crystal; symmetry; case; method; remark; result; measured
O2PdRb2; Immm; fluorine dopant on an oxygen site (F_O), 1 in 14; SevenNet-0+D3(BJ) (machine-learned potential); -; substitution energy E_sub -1.28 eV; -
Mn4O8Sn; C2/m; phosphorus dopant on an oxygen site (P_O) (site 2 of 3), 1 in 16; HSE06; not the ground state; "calculated largest energy gap near the Fermi level 1.926 eV; calculated HOMO-LUMO gap 1.926 eV; total magnetic moment per cell 33 μB; maximum local spin moment 4.413 μB"; -
As6Ca3Hf2Y; C2/m; -; r²SCAN; -; closest atom–atom distance 2.740 Å; -
Cr2MnSe4; Fd-3m; neutral chromium on the manganese site (Cr_Mn), 28-atom cell, from the pure elements; PET-OMat-S (machine-learned potential); -; defect formation energy 0.57 eV; -
Sr2P2O7; C2/m; (110) surface, 5.7 Å film; SevenNet-0+D3(BJ) (machine-learned potential); -; γ_surf 0.82 J/m^2; -
BN2Sc; P3m1; -; GW (G0W0@r2SCAN); -; calculated bandgap energy 3.11 eV; -
F6ReZn; R-3; (11-20) facet, 5.2 Å film; HSE06; -; magnetic moment 0.38 μB/atom; -
PtCu; Pmc21; (110) surface, 11.4 Å film; MEAM (force field); -; γ_surf 1.84 J/m^2; -
Al2Te3; Cc; (010) facet, 6.3 Å film; sX-LDA; -; electron affinity 4.30 eV; -
CoIr2; C2/m; -; r²SCAN; -; "unit-cell edge length a 9.696 Å; unit-cell parameter b 2.692 Å; cell length c 6.293 Å; density 18.50 g cm⁻³; ⟨dNN⟩ 2.587 Å; interaxial angle β in the conventional cell 104.3 deg"; -
Ba3BiO9Rh2; P-3m1; neutral oxygen vacancy (V_O) (next to 1 Rh), 30-atom cell; r²SCAN; -; calculated HOMO-LUMO gap 0.000 eV; -
UAsS; I4/mmm; -; GGA-PBEsol; -; "density of states within about 0.4 eV of the Fermi energy 1.713 states/eV per atom; spin polarization near the Fermi level 69.08 %; maximum local spin moment 1.791 μB"; UAsS (P4/nmm): ordered moment = 1.14 μB (for U, neutron diffraction)
Cl6NbRb2; Fm-3m; iodine dopant on a chlorine site (I_Cl), 1 in 24; r2SCAN+D3(BJ)-ATM; -; substitution energy E_sub 1.17 eV; -
CMo2; P-31m; (10-10) facet, 18.0 Å film; r2SCAN+SOC; doubtful: it includes the strain energy of another functional's geometry; γ_surf 3.16 J/m^2; -
MnPtCu2; P4/mmm; neutral Mn-on-Pt antisite, 32-atom cell; PBEsol+DMFT; -; "long-time d-shell moment in the paramagnet (maximum over sites) 3.823 μB; max. instantaneous d moment 3.927 μB"; -
CN2NbTa2; P3m1; boron dopant on a nitrogen site (B_N) (next to 6 Ta), 1 in 8; PBEsol+DMFT; -; "long-time d-shell moment in the paramagnet (maximum over sites) 0.101 μB; max. instantaneous d moment 1.623 μB"; -